DFT-HSE06 gives interstitial oxygen close to the interface of m-HfO2(001) with amorphous SiO2 (6.3 Å into the monoclinic HfO2 from interface 1, bonded to 3 Hf + 1 O at charge +2, bonded to 3 Hf at charge -2) (remark: one site in one model; this method missed its lab check) an E(+2/0) − E_v, m-HfO2 of 1.45 eV, a depth of the +2/0 charge transition level (CTL) below the CB edge of monoclinic HfO2 of 4.23 eV, a thermodynamic transition level ε(+2/0) relative to the valence band maximum of amorphous SiO2 of 2.02 eV and a CTL (+2/0) depth below the a-SiO2 CBM of 5.45 eV.